compound & case & theory & remark & harmonic-oscillator adsorption free energy at 10 Pa, 200 °C [eV] & harmonic-oscillator adsorption free energy at 10 Pa, 300 °C [eV] & harmonic-oscillator adsorption free energy at 10 Pa, 400 °C [eV] \\
\hline
CH2NH adsorbed on Ni/Si-terminated NiSi(010) (axes b < a < c) & - & rev-vdW-DF2 & this method missed its lab check on binding energies & -1.10 & -0.82 & -0.55 \\
PhEt adsorbed on Mo(111) & PhEt: ethylbenzene & rev-vdW-DF2 & this method missed its lab check on binding energies & -0.74 & -0.45 & -0.16 \\